- Ge₆Ru₇Sc₄ (space group Im3̄m): DFT-r2SCAN ΔEf -0.7 eV/atom
- NASICON-type MnO₂₄P₆Ti₄: r²SCAN+U shear modulus of elasticity 57 GPa, Young modulus 148 GPa
- CaGa₂P₂ (space group P6₃/mmc): r²SCAN+rVV10 lattice contribution to the thermal conductivity at 300 K, maximized over direction (Boltzmann equation, r2SCAN functional) 11.49 W m-1 K-1
- AlCdSbSe (space group Pmn2₁), temperature: 300: Boltzmann equation in r²SCAN+rVV10 κl,avg (300 K, phonon BTE, r2SCAN) 6.20 W m-1 K-1, vdW-corrected r2SCAN phonon thermal conductivity κph in the direction of poorest heat conduction at 300 K 4.78 W m-1 K-1, κ_lat anisotropy (most conductive over least conductive direction) at T = 300 K in r2SCAN with a dispersion correction 1.6, mean phonon Γ/ω (r2SCAN+vdW, 300 K) 1.2 %, wave-like tunneling fraction of the lattice thermal conductivity at 300 K from the Boltzmann transport equation with r2SCAN 0.88 %
- Ag2GaAlTe4 (space group I-4), temperature: 300: DFT-HSE06 lattice thermal conductivity along the most conductive direction at 300 K from the Boltzmann transport equation with HSE06 2.03 W m-1 K-1, isotropic average of κl at 300 K in the absence of isotopic disorder (HSE06 Boltzmann transport calculation) 2.01 W m-1 K-1, 4ph share of the total scattering rate of heat-carrying phonons at 300 K (HSE06 phonon BTE) 21.6 %, phonon MFP at 50% of cumulative κL at 300 K from the HSE06 Boltzmann transport equation 98.5 nm, aa component of the lattice thermal conductivity tensor at 300 K (phonon Boltzmann equation, DFT-HSE06) 2.03 W m-1 K-1, HSE06 phonon thermal conductivity in the b direction at 300 K from Boltzmann transport theory 2.03 W m-1 K-1
- MnCo8 (space group I4/mmm), (301) surface: DFT-r2SCAN surface energy σ 2.4 J/m²
- double perovskite La₂MgMnO₆, (100)-oriented surface: r²SCAN+U surface energy σ 1.5 J/m²
- Hf6ON (space group R-3): r²SCAN, with independent particles film extinction coefficient at 248 nm 1.73, refractive index n of the film at 248 nm 1.84
- 3R-indium monoselenide: DFT-HSE06 calculated Eg (direct) 1.15 eV; vs lab value: smallest direct gap 1.35 eV (rhombohedral)
- GeIn₂S (space group Cmcm): r²SCAN+rVV10 shear modulus of elasticity 18 GPa, Young modulus 48 GPa
- Cr2B (space group Fddd): DFT-PBEsol compression modulus 316 GPa
- BaSn4O9 (space group P321), (10-10) surface: DFT-r2SCAN surface energy σ 1.2 J/m²
- InNiSc (space group Pmma): DFT-r2SCAN ρ 6.81 g/cm3, E_compound − E_competing phases 1 meV/atom, cohesive energy Ec 4.21 eV/atom, electronic density of states at the Fermi level N(EF) 0.72 per eV per atom
- MnSe₄SnTl₂ (space group I4̄2m), (110)-oriented surface: DFT-r2SCAN (remark: may be polar) surface energy σ 0.5 J/m²
- Au₃Nb (space group I4/mmm): r²SCAN+rVV10, from the Fermi surface ⟨ωp⟩ 4.14 eV
- O₃PrV (space group P2₁/c): r²SCAN+U ρ 6.62 g/cm3; vs lab value: O3PrV (perovskite, Pnma): density 6.759 g/cm³ (from unit-cell volume)